Computed values

compound	case	method	isotropic ¹³C hyperfine coupling a [MHz]	axial ¹³C hyperfine coupling b (A∥ = a + 2b) [MHz]	net spin on the atom (in its Voronoi cell) [electrons]
4H-silicon carbide	(F<sub>C</sub> + Va<sub>C</sub>) complex, 4H polytype, charge +2, spin 1/2, on the quasi-cubic site of C and the quasi-cubic site of C, about C1 symmetry, nucleus: C with 4 Si at 1.87 to 2.04 Å, 3.4 Å from the atom with the most spin, mean of 2 alike	PBEsol on HSE06 geometries	33.2	4.00	0.044